{"compound": "(101) surface of α-cristobalite SiO₂ with a single-silanol density of 4.9 nm⁻²", "system": "C atom (bonded to 3 H and C; 1.4 Å above the adsorbate-free surface's top heavy atom; one of 2 alike) of intact adsorbed InEt3, coverage = 0.61/nm2", "method": "r²SCAN ΔSCF on r²SCAN+rVV10 geometries", "remark": "not checked against measurements", "core-level C 1s binding-energy shift (relative to C bonded to 3 H and C in gaseous InEt3) [eV]": -0.89, "initial-state part of the C 1s shift (relative to C bonded to 3 H and C in gaseous InEt3) [eV]": -0.18, "final-state (screening) part of the C 1s shift (relative to C bonded to 3 H and C in gaseous InEt3) [eV]": -0.71}
{"compound": "bare Si(100), with buckled dimers (p(2×2))", "system": "C atom (in C4H10Ga; bonded to 3 H and C; one of 2 alike) of reacted GaEt3 (split into C4H10Ga (on Si) and C2H5 (on Si)), coverage 0.85 per nm²", "method": "r²SCAN ΔSCF on r²SCAN+rVV10 geometries", "remark": "not checked against measurements; other products may be lower", "core-level C 1s binding-energy shift (relative to C bonded to 3 H and C in gaseous GaEt3) [eV]": -0.83, "initial-state part of the C 1s shift (relative to C bonded to 3 H and C in gaseous GaEt3) [eV]": 0.63, "final-state (screening) part of the C 1s shift (relative to C bonded to 3 H and C in gaseous GaEt3) [eV]": -1.46}
{"compound": "CoSi₂(111) without adsorbates, its outer trilayer consisting of one Co plane between two Si planes", "system": "C atom (in C6H16NSi; bonded to H, N and 2 C; one of 2 alike) of reacted SiH3(NiPr2) (split into C6H16NSi (on Co and Si) and H (on Co and Si)), coverage = 0.91/nm2", "method": "PBEsol ΔSCF on r²SCAN+rVV10 geometries", "remark": "not checked against measurements; other products may be lower", "core-level C 1s binding-energy shift (relative to C bonded to H, N and 2 C in gaseous SiH3(NiPr2), after adding the adsorbate-free surface's work function) [eV]": -0.78}
{"compound": "bare RuAl (110) substrate", "system": "C atom (in CH3; bonded to 3 H, and to 2 Ru of the surface) of reacted AlMe2(OiPr) (split into C4H10AlO (on Al and Ru) and CH3 (on Ru)), coverage = 1.00/nm2", "method": "PBEsol ΔSCF on r²SCAN+rVV10 geometries", "remark": "not checked against measurements; other products may be lower", "core-level C 1s binding-energy shift (relative to C bonded to 3 H and Al in gaseous AlMe2(OiPr), after adding the adsorbate-free surface's work function) [eV]": -0.80}